First-principles data

When Co on Si's site in zinc-blende SiGe [F-43m] (an ordered alloy, charge -2, spin 3/2, about Td symmetry, nucleus: Ge with 4 Si at 2.39 to 2.41 Å, 6.05 Å from the atom with the most spin, mean of 12 alike) is calculated with HSE06 (remark: the isotropic part lacks core polarization), the isotropic component of the germanium-73 hyperfine tensor is -1.99 MHz and the anisotropic ⁷³Ge hyperfine coupling constant b (A∥ = a + 2b) is -0.18 MHz.

When a vacant O site paired with a vacant Ge site (VO–VGe) in α-quartz GeO$_{2}$ [P3$_{1}$21, no. 152] (charge +1, spin 1/2, about C1 symmetry, nucleus: Ge with 4 O at 1.70 to 1.92 Å, part of the defect, 4.25 Å from the atom with the most spin) is calculated with HSE06 (remark: the isotropic part lacks core polarization), the isotropic component of the germanium-73 hyperfine tensor is 0.03 MHz and the anisotropic ⁷³Ge hyperfine coupling constant b (A∥ = a + 2b) is -0.03 MHz.